DFT results

According to transition-state theory on optB88-vdW//r2SCAN+rVV10, the reaction N-H* + Ru(tmm)(CO)3 → N-Ru(CO)3(tmm·H)* (Ru(tmm)(CO)3 = tricarbonyl(trimethylenemethane)ruthenium) at a full inhibitor layer of hexafluoroacetylacetone (enol) (bound by Hhfac + NH2* → C5HO2F6* + NH3; 1.7 per nm²), less one molecule per cell, on amorphous Si3N4 with surface densities of 4.3 NH2 and 4.3 NH per nm² (10 Pa gas pressure, 1.16 nm² cell) (remark: not checked against measurements; its edge-sharing tetrahedra may be unusually reactive; one patch of a glass that a learned potential made; the product can fall back, so it assumes a further step that takes 1 s; the slab has a lower form; with estimated vibrations) has a log10 of the net rate per site in s⁻¹ at 150 °C, ignoring competing reactions of -6.5, a log10 of the net rate per site in s⁻¹ at 250 °C, ignoring competing reactions of -7.9 and a log10 of the net rate per site in s⁻¹ at 350 °C, ignoring competing reactions of -8.8.

At the transition-state theory on rev-vdW-DF2//r2SCAN+rVV10 level, the reaction MoCp2H2 → MoH(C5H5)2* + H* (MoCp2H2 = bis(cyclopentadienyl)dihydridomolybdenum) at a full inhibitor layer of aniline (bound by aniline → C6H6N* + ½ H2; 2.6 per nm²), less one molecule per cell, on clean Mo(110) (10 Pa gas pressure, 1.54 nm² cell) (remark: not checked against measurements; assumes that the H is carried off; with estimated vibrations) shows a log10 of the net rate per site in s⁻¹ at 150 °C, ignoring competing reactions of 4.2, a log10 of the net rate per site in s⁻¹ at 250 °C, ignoring competing reactions of 4.2 and a log10 of the net rate per site in s⁻¹ at 350 °C, ignoring competing reactions of 4.1.

According to transition-state theory on ωB97M-V//r2SCAN+rVV10, the reaction W(CO)6 → W(CO)5* + CO at a full inhibitor layer of (dimethylamino)trimethylsilane (bound by SiMe3(NMe2) + H* → SiC3H9* + C2H7N; 2.7 per nm²), less one molecule per cell, on amorphous Al2O3 with 7.2 OH per nm² (1.11 nm² cell, gas at 10 Pa) (remark: not checked against measurements; one patch of a glass that a learned potential made; the slab has a lower form; with estimated vibrations) has a log10 of the net rate per site in s⁻¹ at 150 °C, ignoring competing reactions of -10.9, a log10 of the net rate per site in s⁻¹ at 250 °C, ignoring competing reactions of -9.1 and a log10 of the net rate per site in s⁻¹ at 350 °C, ignoring competing reactions of -7.9.

At the transition-state theory on rev-vdW-DF2//r2SCAN+rVV10 level, the reaction [C2H6N]* + Ru(PhEt)(Et-chd) → [C2H6N]Ru(PhEt)* + Et-chd (Ru(PhEt)(Et-chd) = (1-ethyl-1,4-cyclohexadiene)(ethylbenzene)ruthenium) at a full inhibitor layer of bis(dimethylamino)dimethylsilane (bound by SiMe2(NMe2)2 → SiC4H12N* + C2H6N*; 1.1 per nm²) on bare TiN(100) (1.78 nm² cell, gas at 10 Pa) (remark: not checked against measurements; a spectator ligand has slipped on or left its metal; from a constrained structure, not a true saddle; its electronic state is in doubt; with estimated vibrations) shows a log10 of the net rate per site in s⁻¹ at 150 °C, ignoring competing reactions of -31.2, a log10 of the net rate per site in s⁻¹ at 250 °C, ignoring competing reactions of -25.5 and a log10 of the net rate per site in s⁻¹ at 350 °C, ignoring competing reactions of -21.6.

At the transition-state theory on optB88-vdW//r2SCAN+rVV10 level, the reaction O-H* + AlMe3 → O-AlMe2* + CH4 (AlMe3 = trimethylaluminium) on amorphous HfO2 with 6.7 OH per nm² (1.19 nm² cell, gas at 10 Pa) (remark: r2SCAN+rVV10 missed its lab check on sticking probabilities; one patch of a glass that a learned potential made) shows a log10 of the net rate per site in s⁻¹ at 150 °C, ignoring competing reactions of 4.5, a log10 of the net rate per site in s⁻¹ at 250 °C, ignoring competing reactions of 4.4, a log10 of the net rate per site in s⁻¹ at 350 °C, ignoring competing reactions of 4.4 and a log10 of the net rate per site in s⁻¹ at 450 °C, ignoring competing reactions of 4.4.

At the transition-state theory on HSE06-D3(BJ)//r2SCAN+rVV10 level, the reaction O-H* + MoO2Cl2 → O-MoO2Cl* + HCl on amorphous TiO2 with 4.1 OH per 100 Å² of surface (10 Pa gas pressure, 1.46 nm² cell) (remark: r2SCAN+rVV10 missed its lab check on sticking probabilities; a higher saddle may lie on the way; one patch of a glass that a learned potential made) shows a log10 of the net rate per site in s⁻¹ at 150 °C, ignoring competing reactions of 4.3, a log10 of the net rate per site in s⁻¹ at 250 °C, ignoring competing reactions of 4.2, a log10 of the net rate per site in s⁻¹ at 350 °C, ignoring competing reactions of 4.2 and a log10 of the net rate per site in s⁻¹ at 450 °C, ignoring competing reactions of 4.1.

According to transition-state theory on ωB97M-V//r2SCAN+rVV10, the reaction [C2H3O2]* + Hf(OtBu)4 → OtBu* + [C2H3O2]Hf(OtBu)3 (Hf(OtBu)4 = tetrakis(tert-butoxo)hafnium) at a full inhibitor layer of acetic acid (bound by AcOH + OH* → C2H3O2* + H2O; 3.4 per nm²) on amorphous SiO2 with 4.1 OH per 100 Å² of surface (10 Pa gas pressure, 1.45 nm² cell) (remark: not checked against measurements; an unconfirmed saddle; one patch of a glass that a learned potential made; the slab has a lower form; with estimated vibrations) has a log10 of the net rate per site in s⁻¹ at 150 °C, ignoring competing reactions of -2.5, a log10 of the net rate per site in s⁻¹ at 250 °C, ignoring competing reactions of -3.1 and a log10 of the net rate per site in s⁻¹ at 350 °C, ignoring competing reactions of -3.6.

According to transition-state theory on r2SCAN+rVV10, the reaction [C5H7O2]* + Ru(tmm)(CO)3 → [C5H7O2]Ru(tmm)(CO)2* + CO (Ru(tmm)(CO)3 = tricarbonyl(trimethylenemethane)ruthenium) at a full inhibitor layer of acetylacetone (enol) (bound by Hacac → C5H7O2* + ½ H2; 2.5 per nm²) on clean Ru(0001) (10 Pa gas pressure, 1.57 nm² cell) (remark: not checked against measurements; with estimated vibrations) has a log10 of the net rate per site in s⁻¹ at 150 °C, ignoring competing reactions of -13.8, a log10 of the net rate per site in s⁻¹ at 250 °C, ignoring competing reactions of -11.4 and a log10 of the net rate per site in s⁻¹ at 350 °C, ignoring competing reactions of -9.7.

According to transition-state theory on ωB97M-V//r2SCAN+rVV10, the reaction O-H* + Hf(NMe2)4 → O-Hf(NMe2)3* + HNMe2 (Hf(NMe2)4 = tetrakis(dimethylamido)hafnium) at a full inhibitor layer of bis(dimethylamino)dimethylsilane (bound by SiMe2(NMe2)2 + H* → SiC4H12N* + C2H7N; 2.3 per nm²) on hydroxylated monoclinic ZrO2(-111), with 4.5 bridging OH per nm² (1.33 nm² cell, gas at 10 Pa) (remark: not checked against measurements; from a constrained structure, not a true saddle; the final products' energy is unknown; the reference layer relaxed to a lower form; with estimated vibrations) has a log10 of the net rate per site in s⁻¹ at 150 °C, ignoring competing reactions of -62.1, a log10 of the net rate per site in s⁻¹ at 250 °C, ignoring competing reactions of -51.8 and a log10 of the net rate per site in s⁻¹ at 350 °C, ignoring competing reactions of -44.8.

According to transition-state theory on r2SCAN+rVV10, the reaction SiMe2(C2H4CF3)(NMe2) → C7H15F3NSi* + H* (by C-H scission; SiMe2(C2H4CF3)(NMe2) = (dimethylamino)dimethyl(3,3,3-trifluoropropyl)silane) on clean Cu(111) (10 Pa gas pressure, 0.88 nm² cell) (remark: this method missed its lab check on sticking probabilities; assumes that the H is carried off; crowded by its periodic images) has a log10 of the net rate per site in s⁻¹ at 150 °C, ignoring competing reactions of 0.5, a log10 of the net rate per site in s⁻¹ at 250 °C, ignoring competing reactions of 0.0, a log10 of the net rate per site in s⁻¹ at 350 °C, ignoring competing reactions of -0.3 and a log10 of the net rate per site in s⁻¹ at 450 °C, ignoring competing reactions of -0.4.

At the transition-state theory on rev-vdW-DF2//r2SCAN+rVV10 level, the reaction Ru(EtCp)2 → Ru(EtCp)* + EtCp* (Ru(EtCp)2 = bis(ethylcyclopentadienyl)ruthenium) on bare W(110) (1.13 nm² cell, gas at 10 Pa) (remark: this method missed its lab check on sticking probabilities; a higher saddle may lie on the way; crowded by its periodic images; the adsorbed molecule has a nearly broken bond; the product can fall back, so it assumes a further step that takes 1 s; with estimated vibrations) shows a log10 of the net rate per site in s⁻¹ at 150 °C, ignoring competing reactions of -0.8, a log10 of the net rate per site in s⁻¹ at 250 °C, ignoring competing reactions of -0.7, a log10 of the net rate per site in s⁻¹ at 350 °C, ignoring competing reactions of -0.6 and a log10 of the net rate per site in s⁻¹ at 450 °C, ignoring competing reactions of -0.5.

At the transition-state theory on ωB97M-V//r2SCAN+rVV10 level, the reaction O-H* + HfCpCl3 → O-HfCl3* + CpH (HfCpCl3 = trichloro(cyclopentadienyl)hafnium) on amorphous Ta2O5 with 4.7 OH per 100 Å² of surface (10 Pa gas pressure, 1.27 nm² cell) (remark: r2SCAN+rVV10 missed its lab check on sticking probabilities; includes a surface proton's move; one patch of a glass that a learned potential made; other bonds change too; the slab has a lower form; with estimated vibrations) shows a log10 of the net rate per site in s⁻¹ at 150 °C, ignoring competing reactions of -4.8, a log10 of the net rate per site in s⁻¹ at 250 °C, ignoring competing reactions of -1.5, a log10 of the net rate per site in s⁻¹ at 350 °C, ignoring competing reactions of 0.7 and a log10 of the net rate per site in s⁻¹ at 450 °C, ignoring competing reactions of 1.1.